Calculated properties

| compound | case | theory | remark | isotropic ¹⁷⁷Hf hyperfine coupling a [MHz] | axial ¹⁷⁷Hf hyperfine coupling b (A∥ = a + 2b) [MHz] |
|---|---|---|---|---|---|
| monoclinic hafnium(IV) oxide | vacancy–Mg defect pair (V(O)–Mg(Hf)), charge +1, spin 1/2, on the O site with 3 Hf at a mean 2.08 Å, about C1 symmetry, nucleus: Hf with 7 O at 2.02 to 2.24 Å, 2.18 Å from the atom with the most spin | r2SCAN on HSE06 geometries | this charge is never the stable one; the isotropic part lacks core polarization | -16.4 | -0.54 |